{"compound": "potassium sodium zinc fluoride KNaZn2F6", "space_group": "Fm-3m", "method": "PBE+D3(BJ)", "atomic volume [Å³ per atom]": 13.4}